First-principles data

crystal	symmetry	system	theory	remark	result
KSe	P63/mmc	on the lattice of KTe	PET-OMat-S (machine-learned potential)	without LO-TO splitting	highest phonon wavenumber at q = 0 (without LO–TO splitting) 242 cm^-1
ordered CaTe0.6S0.2Se0.2	No. 8	on the lattice of Sr5Te3SSe	DFT (PBEsol)	-	lowest ω_opt(Γ) (< 0 if imaginary) 42.61 cm^-1
Li3ScAs2	No. 164	-	vdW-DF2	-	near-Fermi-level density of states (DOS, window half-width ≈ 0.2 eV) 0.057 states/eV per atom
Pt2P3N	No. 4	-	HISS	doubtful	hole effective mass m_h* harmonically averaged over directions 0.266 m₀